DFT results

orthorhombic GePdO<sub>2</sub> in Imma | AM05 | calculated bandgap energy: 0.0 eV
rhombohedral ZnFeC<sub>2</sub>O<sub>6</sub> in R-3 | PBEsol+U | largest single-site spin moment (m<sub>max</sub>): 3.726 Bohr magnetons